GFN1-xTB (tight binding) run on ZrSi7C8 in P3m1 finished: theoretical smallest direct gap = 1.059 eV